DFT results

## Rb2Ag2ThS4 in C2/m
PBEsol results
remark: without LO-TO splitting
maximum zone-center phonon frequency (no LO-TO splitting): 283 1/cm